[HSE12s] N2 O1 Zr8(010) slab in C2/m, no. 12, film thickness 3.8 Å (remark: doubtful: it includes the strain energy of another functional's geometry): E_surf = 2.21 J/m2
[r2SCAN+SOC] Ir3 Mn1 in P-6m2, no. 187: electronic DOS in a window of about ±0.2 eV centered on the Fermi energy = 0.875 states/eV per atom
[DFT-r2SCAN] P1 Te1 Y2 in P6₃/mmc, no. 194, Sc replacing Y, 1 in every 16 substituted (remark: doubtful: it includes the strain energy of another functional's geometry): substitution energy = 0.58 eV
[r2SCAN+D4] Se3 Te1 Zn4 in Pmm2, no. 25, Cl replacing Te, 1 in every 4 substituted: substitution energy = 0.36 eV
[DFT-PBEsol] Hf2 Rh1 Ti3 in R-3m, no. 166, neutral missing Ti atom, 24-atom supercell: electronic DOS in a window of about ±0.4 eV centered on the Fermi energy = 1.244 states/eV per atom
[DFT-r2SCAN] As3 Ga1 In4 Sb2(11-20) slab in R3m, no. 160, film thickness 8.7 Å: E_surf = 0.42 J/m2
[HLE17] Ir2 La1 O2 P2 Y1 in P4mm, no. 99, Se replacing P (site 1 of 2), 1 in every 8 substituted: electronic DOS in a window of about ±0.4 eV centered on the Fermi energy = 0.384 states/eV per atom
[DFT-r2SCAN] Co1 Ir1 La1 O6(11-20) slab in P312, no. 149, film thickness 7.6 Å (remark: doubtful: the run may have ended in a false, metastable or unconverged electronic or spin state): electronic DOS in a window of about ±0.2 eV centered on the Fermi energy = 0.244 states/eV per atom, spin polarization ratio near the Fermi energy = -90.33 %, largest single-site spin moment (m_max) = 1.964 μB
[LDA (VWN)] H6 K2 Mn1 in Fm-3m, no. 225: average electron effective mass = 2.72 m0
[r2SCAN+rVV10] Mn1 Se4 Ti1 V1 in P1, no. 1, Ru replacing Ti, 1 in every 4 substituted: net μ_spin per cell = 0.000 μB, largest single-site spin moment (m_max) = 4.393 μB
[mBEEF] Ti2NbAl3 in P-3m1, W substituting for Nb, 1 in 6: substitution energy = 0.38 eV
[WC] Mg1 Rh2 Si1(001) slab in Cmcm, no. 63, film thickness 10.5 Å: work function Φ = 4.11 eV
[r2SCAN+D3(BJ)] CuNb2Se6 in C2/m, sheet, 2 layers: average distance from each atom to its closest neighbor = 2.485 Å, thickness t measured between outermost atomic centres = 10.12 Å, mean interlayer spacing ⟨d⟩ = 6.272 Å
[DFT-HSE06] Zr2ZnIn in I4/mmm, (100) surface, 8.7 Å film (remark: doubtful: it includes the strain energy of another functional's geometry): E_surf = 1.55 J/m2
[PET-MAD-S 1.6 (machine-learned potential)] La1 Se1 Sn1 in P4/nmm, no. 129, neutral Sn-on-La antisite defect, 24-atom cell, μ_i = μ_i(pure element): formation energy = 4.62 eV
[HSE12] Cs1 I3 Yb1(001) slab in Pnma, no. 62, film thickness 8.3 Å (remark: 4f levels left out): ionization energy = 6.89 eV